As2Se3 (C2/m), interstitial C
functional: DD-RSH-CAM
remark: a lower state may be missing; this method missed its lab check
transition level (2+/2−) above E$_v$: 0.43 eV
transition level (2+/2−) below E$_c$: 0.51 eV

SrAlSi (P-6m2), r2SCAN structure
functional: PBEsol + Boltzmann transport with a constant mean free path
remark: the same calculation in r2SCAN missed its lab check; the mean Hall coefficient's sign depends on the scattering that is assumed
295 K ordinary Hall coeff. (low field, B along a, − for electrons, + for holes): -0.533 ×10⁻¹⁰ m³/C
initial slope dρ_H/dB of the ordinary Hall resistivity at 295 K for B ∥ c (negative if electron-like): -1.76 ×10⁻¹⁰ m³/C
orientation-averaged normal Hall coefficient at 295 K (low field, negative for n-type conduction): -0.944 ×10⁻¹⁰ m³/C

F on O's site in amorphous Ga-Zn oxide (Ga:Zn = 1:2), at an O site originally bonded to Ga at 1.87 Å, Zn at 1.99 Å, Zn at 2.20 Å, Zn at 2.21 Å
functional: DFT (r2SCAN)
remark: a learned potential made the glass; not checked against measurements; one site in one model; in a larger cell the conduction band may take its electrons
transition level (+/−) below E$_c$: -0.21 eV

polar orthorhombic (Pca21) Hf0.5Zr0.5O2 with Ge on 6.25% of the cation sites, (111) film at +2% biaxial strain, one quasi-random Hf15Zr15Ge2O64 cell, single domain, axis 1 the long one and 3 along the polarization as counted from fluorite
functional: DFT (PBEsol)
remark: not checked against measurements; functionals disagree widely
effective d$_{33}$ of a film clamped by its substrate, along the film normal: -0.15 pm/V

In-Ga-O in the amorphous phase (In:Ga at. ratio 3:1), In atom (bonded to 6 O; 3.13 Å from the defect) at interstitial H (charge -1; as H on metal; nearest metals In at 1.9 Å, In at 2.0 Å, Ga at 3.0 Å, In at 3.1 Å and In at 3.4 Å)
functional: HSE06 on r2SCAN geometries
remark: such values missed their lab check, which had only other elements; a learned potential made the glass; usually not the lowest form at this charge; includes a lasting rearrangement of the glass
¹¹⁵In C_Q: -130 MHz

In-Zn-O in the amorphous phase (In:Zn at. ratio 1:3), Zn atom (bonded to 4 O; 3.21 Å from the defect) at an O vacancy (charge +2; the missing O was bonded to 4 Zn; nearest metals Zn at 2.4 Å, Zn at 2.5 Å, Zn at 2.5 Å, Zn at 2.6 Å and Zn at 2.8 Å)
functional: DFT (r2SCAN)
remark: not checked against measurements; a learned potential made the glass; without the cell's charged background, about 0.2 eV higher per unit of positive charge; with the core hole its sign may differ
Zn 1s XPS binding energy shift (initial-state approximation) referenced to the mean of all Zn sites in the defect-free film: 0.39 eV
initial-state ΔBE(Zn 1s) vs. the same atom without the defect: 0.09 eV

gaseous PbI2, name: lead diiodide
functional: binary-encounter-Bethe (BEB) theory on Hartree-Fock orbitals with an ωB97M-V threshold
remark: not checked against measurements; too low, as an outer core shell is left out
σ$_{max}$ (total electron-impact ionization): 15.4 Å²
electron energy at the ionization cross section maximum: 50 eV

clean wurtzite ZnO(10-10) surface, reaction Zn* + 2 HCl(g) + en(g) → Zn vacancy holding 2 H + ZnCl2(en)(g) (en = ethylenediamine) at a top Zn atom (originally bonded to 3 O), cell area 1.34 nm²
functional: HSE06-D3(BJ)//r2SCAN+rVV10
remark: not checked against measurements
overall reaction energy per atom removed: -2.87 eV

an isolated pair of neutral Te and I atoms, lowest electronic state found, head-on collision, by centre-of-mass energy
functional: scalar-relativistic LDA
remark: not checked against measurements
distance of closest approach r$_0$ at E = 1000 eV: 0.744 Å
distance of closest approach r$_0$ at E = 3000 eV: 0.535 Å

H interstitial near Si$_3$N$_4$ on both polar faces of Al$_{0.25}$Ga$_{0.75}$N, 3.6 Å into the Al0.25Ga0.75N from interface 1, the metal face, (0001), of Al0.25Ga0.75N against Si3N4, bonded to 1 N at charge +1, bonded to 1 Al + 2 Ga at charge -1
functional: hybrid DFT (HSE06)
remark: one site in one model; a metastable level; the H stays a proton, with its electrons on the stack's own atoms; its depth differs with its charge; this method missed its lab check; includes rebonding
vertical transition level relative to the valence band maximum of Al$_{0.25}$Ga$_{0.75}$N, q = -1 → 0: 1.04 eV
energy gained by relaxing the defect in charge state 0 from the geometry of charge state -1: 1.43 eV
ΔQ between the relaxed geometries of charge states 0 and -1: 6.1 amu^½ Å

formation of the OsOCl⁺/Cl⁻ ion pair in electron collisions with free OsOCl$_2$ molecules
functional: B2GP-PLYP-D3(BJ)//ωB97X-D3(BJ)
remark: not checked against measurements; a ground state's spin is unsure
0 K thermochemical threshold energy: 9.67 eV

the gas-phase dissociative ionization e⁻ + InF2I → InFI⁺ + F + 2 e⁻
functional: r2SCAN-D4//ωB97X-D3(BJ)
remark: not checked against measurements
0 K thermochemical threshold energy: 12.49 eV

clean (110) surface of molybdenum, reaction MoO2Cl2 → MoO2Cl* + Cl* at a full inhibitor layer of trimethoxy(propyl)silane (bound by Si(nPr)(OMe)3 → SiC5H13O2* + CH2O* + ½ H2; 2.0 per nm²), less one molecule per cell,, supercell area of 1.54 nm²
functional: r2SCAN+rVV10
remark: an unconfirmed saddle
shorter reacting Mo-Cl distance at the transition state: 2.64 Å
longer of the two Mo-Cl distances involved in the reaction at the transition state: 3.04 Å
transition-state Mo–Mo separation at the reaction centre: 2.91 Å

C (Fd-3m), coherent twin boundary on (111), with 2×10²⁰ free holes per cm³
functional: LDA on r2SCAN geometries
remark: not checked against measurements
fault energy per unit area: 107 mJ/m²

Mo3Al (Pm-3n)
functional: DFT (r2SCAN)
mean net atomic charge of Mo from Bader (QTAIM) analysis: -0.40 e
mean net atomic charge of Al from Bader (QTAIM) analysis: 1.19 e

the reaction HCOO* → CO2* + H* on Rh(211)
functional: r2SCAN+rVV10//rev-vdW-DF2
remark: not checked against measurements; the slab's lower magnetic state isn't used
reaction energy for separately adsorbed reactants and products: -0.17 eV

a-InGaZnO (In:Ga:Zn = 1:4:1), Ga atom (neighbours O at 1.83, 1.86 and 1.89 Å; H at 1.56 Å; nearest metal Zn at 2.99 Å; 1.56 Å from the defect) at interstitial H (charge -1; as H on metal; nearest metals Ga at 1.6 Å, Ga at 2.5 Å, In at 2.7 Å, Ga at 2.9 Å and Ga at 3.4 Å)
functional: LAK on r2SCAN geometries
remark: such values missed their lab check; a learned potential made the glass; usually not the lowest form at this charge
⁷¹Ga QCC (C_Q): -20.7 MHz
EFG tensor asymmetry: 0.79

S⁻ production by DEA to gas-phase WSF$_4$ with WF$_4$ as the neutral fragment
functional: ωB97M-V//ωB97X-D3(BJ)
remark: not checked against measurements
0 K thermochemical threshold energy: 2.50 eV

AlAs, H–vacancy complex (H$_\text{i}$–v$_\text{As}$), minimum-energy configuration at every charge state
functional: hybrid DFT (HSE06)
remark: not checked against measurements
relaxation volume ΔV$_{rel}$ of the 0 charge state: -17.6 Å3
minimum dE_f/dε over defect orientations for biaxial tensile strain in the (001) plane, charge state 0: 7 meV/%
(dE_f/dε_∥)_max over orientations, (001) biaxial strain, tension positive, q = 0: 248 meV/%
lowest slope of formation energy vs. tensile strain among defect orientations, uniaxial stress along [110], charge 0: 4 meV/%
rate of change of the formation energy with uniaxial-stress tensile strain along [110], q = 0, highest value over orientations: 131 meV/%

amorphous SiO$_2$ dried to 1.4 free OH per nm², with strained Si atoms exposed, reaction SiCl4 → SiCl3* + Cl* (opening one of the surface's Si-O bonds), supercell area of 1.45 nm²
functional: r2SCAN+rVV10
remark: one patch of a glass that a learned potential made; the slab has a lower form
Si-O distance of the bond formed in the reaction, in the product geometry: 1.62 Å
Cl-Si distance of the bond formed in the reaction, in the product geometry: 2.04 Å

the reaction SiClI* → SiI* + Cl* on Si-terminated CoSi2(111)
functional: harmonic transition-state theory on rev-vdW-DF2
remark: this method missed its lab check on barriers
log10(k$_1$/s⁻¹), forward step, T = 200 °C: 5.9
log10(k$_1$/s⁻¹), forward step, T = 300 °C: 7.1
log10(k$_1$/s⁻¹), forward step, T = 400 °C: 7.9
log10 of the reverse rate constant in s⁻¹ at 300 °C, per site at unit coverages: 7.3

formation of the ReO$_2$(OH)⁺/O⁻ ion pair in electron collisions with free ReO$_3$(OH) molecules
functional: CCSD(T)//ωB97X-D3(BJ)
remark: not checked against measurements; some of this molecule's thresholds have a large triples correction
0 K thermochemical threshold energy: 13.92 eV

hydroxylated m-ZrO$_2$(-111) slab carrying 4.5 bridging OH per nm², bis(ethylcyclopentadienyl)ruthenium adsorbed on a full inhibitor layer of (dimethylamino)trimethylsilane (bound by SiMe3(NMe2) + H* → SiC3H9* + C2H7N; 3.0 per nm²), less one molecule per cell,, supercell area of 1.33 nm²
functional: optB88-vdW//r2SCAN+rVV10
remark: not checked against measurements
adsorption energy for molecular (undissociated) adsorption, negative if favourable: -1.20 eV

isolated neutral Hf–Pb diatomic system, lowest potential curve found, separated-atom asymptote set to zero
functional: scalar-relativistic PBE0
remark: not checked against measurements
interaction energy at a separation of 0.45 Å: 7787.8 eV
interaction energy at a separation of 0.5 Å: 5445.4 eV
interaction energy at a separation of 0.6 Å: 2789.3 eV
interaction energy at a separation of 0.7 Å: 1545.6 eV
interaction energy at a separation of 0.8 Å: 896.4 eV
interaction energy at a separation of 0.9 Å: 539.4 eV

an O vacancy with added 2 H near the interface of amorphous SiO2 on amorphous InGaZnO4, 0.3 Å into the amorphous SiO2 from interface 1
functional: DFT (r2SCAN)
remark: one site in one model; not checked against measurements
binding energy against dissociation into 2 free H atoms (positive = bound), with charge +1 conserved: 3.86 eV
binding energy against dissociation into 2 free H atoms (positive = bound), with charge 0 conserved: 5.20 eV

bare Ru(0001) surface against a hydroxylated ZrO$_2$(-111) surface of the monoclinic phase, with 4.5 bridging OH per nm², initial uptake of bis(ethylcyclopentadienyl)ruthenium after the inhibitor butanal (100 Pa; a full layer wherever it stays), 10 Pa precursor partial pressure
functional: transition-state theory on r2SCAN+rVV10 (no better than guessing on published processes)
remark: this method missed its lab check on sticking probabilities; first steps on ideal surfaces, not a film's selectivity; this approach missed its lab check on selectivity; uptake on Ru(0001) is rough; uptake on ZrO2 is rough
log10 of the ratio of the uptake rate on Ru(0001) to that on ZrO$_2$ at 150 °C: 9.7
log10 of the ratio of the uptake rate on Ru(0001) to that on ZrO$_2$ at 250 °C: 2.7
log10 of the ratio of the uptake rate on Ru(0001) to that on ZrO$_2$ at 350 °C: 2.3

rutile TiO2 with 2 Al for Ti and 1 O vacancy in 16 formula units, lowest arrangement found, (110) film at -2% biaxial strain, space group Fmm2, the ideal rutile cell's axes a ≤ b, single domain at 0 K and fixed strain
functional: DFT-LDA
remark: the same calculation in r2SCAN+rVV10 missed its lab check; the rutile cell can't hold a distortion that may lower it; for one orientation of the dopants; the field probably drives it into or near another form; the cell is polar, so this may be a frozen ferroelectric's response; r2SCAN+rVV10 missed a lab check of how strain shifts anatase's soft mode; undoped rutile TiO2 comes out much too soft
field-induced polarization perpendicular to the film at 1 MV/cm, for the softer field polarity: 24.65 μC/cm²
energy density ∫E dP on charging to 1 MV/cm in the softer of the two out-of-plane directions: 14.74 J/cm³

gaseous SiF3(OMe), name: trifluoro(methoxy)silane
functional: ωB97M-V//ωB97X-D3(BJ)
remark: not checked against measurements
IP_vert: 12.09 eV
AIE: 11.14 eV

the reaction Co(cyclo[CCHCHCHCH])(Cp)* → Co(Cp)* + cyclo[CCHCHCHCH]* on Al/Co-terminated CoAl(110)
functional: harmonic transition-state theory on rev-vdW-DF2
remark: this method missed its lab check on barriers; the program warned about an electronic state
log10(k$_1$/s⁻¹), forward step, T = 200 °C: 4.0
log10(k$_1$/s⁻¹), forward step, T = 300 °C: 5.6
log10(k$_1$/s⁻¹), forward step, T = 400 °C: 6.8
log10 of the reverse rate constant in s⁻¹ at 300 °C, per site at unit coverages: 8.9

InGaZnO$_4$ in the amorphous state, O atom (bonded to 1 In, 1 Ga and 1 Zn; 2.43 Å from the defect) at an O vacancy (charge 0; the missing O was bonded to 2 In and 2 Zn; nearest metals In at 1.7 Å, Zn at 1.8 Å, In at 2.4 Å, Ga at 3.0 Å and Zn at 3.5 Å)
functional: DFT (r2SCAN)
remark: not checked against measurements; a learned potential made the glass; includes a lasting rearrangement of the glass; with the core hole its sign may differ
O 1s XPS binding energy shift (initial-state approximation) referenced to the mean of all O sites in the defect-free film: -0.06 eV
initial-state ΔBE(O 1s) vs. the same atom without the defect: 0.16 eV

gas-phase dissociation MgHEt → MgEt + H
functional: r2SCAN-D4//ωB97X-D3(BJ)
remark: not checked against measurements
bond dissociation energy (BDE) at 0 K: 2.79 eV

wurtzite-structure (B4) CoO(0001) with 5.7 bridging OH per nm², standing in for the native oxide of cobalt, reaction Ru(EtCp)2 → Ru(EtCp)* + EtCp* (Ru(EtCp)2 = bis(ethylcyclopentadienyl)ruthenium), 10 Pa gas pressure, 1.40 nm² cell
functional: transition-state theory on optB88-vdW//r2SCAN+rVV10
remark: r2SCAN+rVV10 missed its lab check on sticking probabilities; a lower path may exist; the product can fall back, so it assumes a further step that takes 1 s; the saddle covers only part of the step; this method nearly closes the oxide's gap; with estimated vibrations
common logarithm of the net per-site reaction rate in s⁻¹ at 150 °C, competition from other reactions ignored: -19.9
common logarithm of the net per-site reaction rate in s⁻¹ at 250 °C, competition from other reactions ignored: -18.8
common logarithm of the net per-site reaction rate in s⁻¹ at 350 °C, competition from other reactions ignored: -18.0
common logarithm of the net per-site reaction rate in s⁻¹ at 450 °C, competition from other reactions ignored: -17.5